Task: estimate the HISS result for O interstitial near the o-Hf₀.₅Zr₀.₅O₂(100)/a-SiO₂ interface (0.1 Å into the orthorhombic Hf0.5Zr0.5O2 from interface 1, bonded to 2 Hf + 1 Zr at charge +1, bonded to 1 Hf + 1 Si + 1 Zr at charge -2) (remark: one site in one model; the defect moves or rebonds away from this site; the same calculation in HSE06 missed its lab check).
Answer: ε(+1/0) − E_VBM (orthorhombic Hf₀.₅Zr₀.₅O₂) 2.35 eV and ε(0/-2) − E_VBM (orthorhombic Hf₀.₅Zr₀.₅O₂) 2.74 eV

Task: estimate the TASK result for a missing oxygen atom with 2 added hydrogen atoms near the interface of o-Hf₀.₅Zr₀.₅O₂(100) on a-Al₂O₃ (within non-crystalline Al₂O₃, 0.0 Å from interface no. 1) (remark: one site in one model; one charge is only metastable; the glass itself may hold the carrier; the passivant doesn't stay bonded at the defect; its depth differs with its charge; the same calculation in HSE06 missed its lab check).
Answer: ε(+3/+2) − E_VBM (orthorhombic Hf₀.₅Zr₀.₅O₂) 0.19 eV